DFT results

Crystal; Space group; Case; Method; Remark; Result
wurtzite GaN; P6_3mc, hexagonal; complex of a substitutional boron impurity at the gallium site and a substitutional lithium impurity at the gallium site, net spin 1 μB at charge -1 and 0 μB at charge -2; r2SCAN + one-dimensional multiphonon theory with HSE06 coupling; "from an extrapolated curve; other routes probably dominate; near or past the s-wave limit, so it only shows fast capture; such values missed their lab check badly, and real capture can be far faster"; hole trapping cross-section at 300 K, direct multiphonon mechanism, trap charge -2 before capture 6.5e-14 cm²
baddeleyite-type HfO2; -; tungsten in an interstitial position, net spin 1 μB at charge -3 and 0 μB at charge -4; DD-r2SCAN + one-dimensional multiphonon theory with HSE06 coupling; "one charge is never the lowest (negative U); the repulsion is overstated; such values missed their lab check badly, and real capture can be far faster"; direct non-radiative multiphonon capture cross-section for electrons at 300 K, defect initially in charge state -3 1.8e-21 cm²